Simulation summary

Crystal & Symmetry & Method & Remark & Result & expt. \\
\hline
ZrSc$_{3}$In$_{2}$Al$_{2}$ & I4mm, No. 107 & DFT (r2SCAN) & - & crystallographic density D$_{x}$ 5.115 g/cm³; mean nearest-neighbour (NN) spacing 2.999 Å; cell parameter a 4.394 Å; c 17.14 Å; mean separation ⟨d⟩ between zirconium and its 12 closest neighbors 3.080 Å; mean separation ⟨d⟩ between scandium and its 12 closest neighbors 3.085 Å & - \\
YZr$_{5}$Al$_{4}$ & P4/mmm, No. 123 & DFT (r2SCAN) & - & crystallographic density D$_{x}$ 5.231 g/cm³; mean nearest-neighbour (NN) spacing 2.983 Å; cell parameter a 3.059 Å; c 22.15 Å; Zr-site bond distance averaged over the first neighbor shell 2.984 Å & - \\
YHfPdCu & F$\bar{4}$3m, No. 216 & DFT (r2SCAN) & - & crystallographic density D$_{x}$ 9.445 g/cm³; mean nearest-neighbour (NN) spacing 2.923 Å; cell parameter a 6.750 Å; mean bond length between the Hf site and its 8 nearest neighbours 2.923 Å & - \\
Rh$_{8}$CoNi & P2/m, No. 10 & DFT (PBEsol) & - & crystallographic density D$_{x}$ 12.02 g/cm³; mean nearest-neighbour (NN) spacing 2.590 Å; cell parameter a 4.598 Å; lattice constant b 2.649 Å; c 10.78 Å; lattice angle β of the conventional cell 98.25 degrees & - \\
Cd$_{6}$S$_{2}$Te$_{3}$Se & Cm, No. 8 & DFT (PBEsol) & - & crystallographic density D$_{x}$ 5.570 g/cm³; mean nearest-neighbour (NN) spacing 2.632 Å; cell parameter a 22.79 Å; lattice constant b 4.390 Å; c 7.577 Å; lattice angle β of the conventional cell 109.3 degrees & - \\
RbO$_{4}$Cl & I$\bar{4}$2m, No. 121 & DFT (r2SCAN) & - & crystallographic density D$_{x}$ 2.668 g/cm³; mean nearest-neighbour (NN) spacing 1.694 Å; cell parameter a 5.633 Å; c 7.253 Å; mean bond length between the Rb site and its 8 nearest neighbours 2.977 Å & RbO4Cl (Pnma): density = 3.04 g/cm³ (298 K) \\
PbBi2S4 & R-3m & r2SCAN+rVV10 & - & crystallographic density D$_{x}$ 6.837 g/cm³; mean nearest-neighbour (NN) spacing 2.822 Å; cell parameter a 4.061 Å; c 38.43 Å; mean bond length between the Pb site and its 6 nearest neighbours 2.945 Å & PbBi2S4 (galenobismutite, orthorhombic, Pnma): density = 7.18 g/cm³ (calculated from X-ray cell) \\
NaSrP & P4/nmm, No. 129 & DFT (r2SCAN) & - & crystallographic density D$_{x}$ 2.389 g/cm³; mean nearest-neighbour (NN) spacing 2.810 Å; cell parameter a 5.896 Å; c 5.661 Å; mean bond length between the Sr site and its 4 nearest neighbours 3.047 Å & - \\
W$_{2}$Co$_{6}$AlCu$_{3}$ & I4mm, No. 107 & DFT (PBEsol) & - & crystallographic density D$_{x}$ 11.21 g/cm³; mean nearest-neighbour (NN) spacing 2.471 Å; cell parameter a 3.755 Å; c 19.74 Å; mean separation ⟨d⟩ between aluminum and its 8 closest neighbors 2.470 Å; mean separation ⟨d⟩ between copper and its 8 closest neighbors 2.460 Å & - \\
BiInF$_{6}$ & R$\bar{3}$, No. 148 & DFT (PBEsol) & - & crystallographic density D$_{x}$ 4.929 g/cm³; mean nearest-neighbour (NN) spacing 2.105 Å & - \\
Lu5YO9 & P3m1 & DFT (r2SCAN) & - & crystallographic density D$_{x}$ 9.567 g/cm³; mean nearest-neighbour (NN) spacing 2.225 Å; cell parameter a 3.581 Å; c 17.31 Å; Lu-site bond distance averaged over the first neighbor shell 2.289 Å & - \\
Ta2Pd3RhAl2 & I4mm & DFT (r2SCAN) & - & crystallographic density D$_{x}$ 11.70 g/cm³; mean nearest-neighbour (NN) spacing 2.634 Å; cell parameter a 4.075 Å; c 14.32 Å; mean separation ⟨d⟩ between rhodium and its 13 closest neighbors 2.791 Å; mean separation ⟨d⟩ between palladium and its 13 closest neighbors 2.807 Å & - \\
Cu₂Ga₂SeSTe₂ & C2 & hybrid DFT (HSE06) & - & crystallographic density D$_{x}$ 5.482 g/cm³; mean nearest-neighbour (NN) spacing 2.415 Å; cell parameter a 12.74 Å; lattice constant b 5.835 Å; c 5.766 Å; lattice angle β of the conventional cell 116.5 degrees & - \\
SrAuAs & Cmcm & DFT (PBEsol) & - & crystallographic density D$_{x}$ 7.886 g/cm³; mean nearest-neighbour (NN) spacing 2.701 Å; mean separation ⟨d⟩ between arsenic and its 2 closest neighbors 2.489 Å & - \\
VO$_{2}$At & Cmcm, No. 63 & rVV10 & - & crystallographic density D$_{x}$ 5.967 g/cm³; mean nearest-neighbour (NN) spacing 2.167 Å; cell parameter a 3.224 Å; lattice constant b 26.13 Å; c 3.870 Å; mean bond length between the V site and its 5 nearest neighbours 1.880 Å & - \\
TaNbFe & Imma, No. 74 & DFT (PBEsol) & - & crystallographic density D$_{x}$ 11.98 g/cm³; mean nearest-neighbour (NN) spacing 2.587 Å; cell parameter a 5.177 Å; lattice constant b 5.256 Å; c 6.719 Å; mean bond length between the Fe site and its 12 nearest neighbours 2.747 Å & - \\
ZnY$_{2}$ScN & P4/mmm, No. 123 & DFT (r2SCAN) & - & crystallographic density D$_{x}$ 5.002 g/cm³; mean nearest-neighbour (NN) spacing 2.480 Å; cell parameter a 4.796 Å; c 4.361 Å; mean bond length between the Zn site and its 12 nearest neighbours 3.291 Å & - \\
Ag$_{2}$CdSnSeS$_{3}$ & Pm, No. 6 & DFT (r2SCAN) & - & crystallographic density D$_{x}$ 5.025 g/cm³; mean nearest-neighbour (NN) spacing 2.493 Å; cell parameter a 6.805 Å; lattice constant b 4.085 Å; c 7.395 Å; lattice angle β of the conventional cell 90.75 degrees & - \\
MgCuZnCdSe$_{4}$ & I$\bar{4}$, No. 82 & DFT (r2SCAN) & - & crystallographic density D$_{x}$ 4.944 g/cm³; mean nearest-neighbour (NN) spacing 2.459 Å; cell parameter a 5.823 Å; c 11.52 Å; mean separation ⟨d⟩ between zinc and its 4 closest neighbors 2.449 Å; mean separation ⟨d⟩ between cadmium and its 4 closest neighbors 2.638 Å & - \\
zirconium monoboride & Cmcm, No. 63 & DFT (r2SCAN) & - & crystallographic density D$_{x}$ 6.249 g/cm³; mean nearest-neighbour (NN) spacing 2.220 Å; cell parameter a 3.558 Å; lattice constant b 9.380 Å; c 3.250 Å; mean bond length between the Zr site and its 7 nearest neighbours 2.595 Å & ZrB (NaCl type, Fm-3m): density = 6.5 g/cm³ \\
MgTa$_{2}$S$_{6}$ & C2/m, No. 12 & DFT (PBEsol) & - & crystallographic density D$_{x}$ 4.265 g/cm³; mean nearest-neighbour (NN) spacing 2.292 Å; cell parameter a 11.91 Å; lattice constant b 4.458 Å; c 8.648 Å; lattice angle β of the conventional cell 101.1 degrees & - \\
YZrInAl & P4mm, No. 99 & DFT (r2SCAN) & - & crystallographic density D$_{x}$ 5.859 g/cm³; mean nearest-neighbour (NN) spacing 3.022 Å; cell parameter a 3.706 Å; c 6.643 Å; mean bond length between the Zr site and its 8 nearest neighbours 3.012 Å & - \\
D03 trimanganese silicide & - & DFT (r2SCAN) & - & crystallographic density D$_{x}$ 7.415 g/cm³; mean nearest-neighbour (NN) spacing 2.412 Å; cell parameter a 5.570 Å; mean bond length between the Mn site and its 8 nearest neighbours 2.412 Å & density = 6.71 g/cm³ (low temperature form, pycnometry), a = 5.722 Å (BiF3 type, superstructure cell) \\
SrFeF$_{6}$ & R$\bar{3}$, No. 148 & DFT (r2SCAN) & doubtful: two programs disagree under PBEsol & crystallographic density D$_{x}$ 3.659 g/cm³; mean nearest-neighbour (NN) spacing 1.911 Å; cell parameter a 5.232 Å; c 14.79 Å; mean bond length between the Sr site and its 6 nearest neighbours 2.446 Å & - \\